First-principles data

* hydroxylated monoclinic HfO2(001), with 7.6 bridging OH per nm², surface Hf atom (bonded to 7 O; 1.3 Å below the adsorbate-free surface's top heavy atom) beside reacted XeF2 (split into Xe (with no bond to the surface) and 2 × F (on Hf)), coverage 0.95 per nm²: PBEsol ΔSCF on r²SCAN+rVV10 geometries (remark: its lab check passed, but had no case like this; other products may be lower; less sure for a transition metal in a compound) Hf 4f7/2 binding energy shift relative to the substrate peak 0.32 eV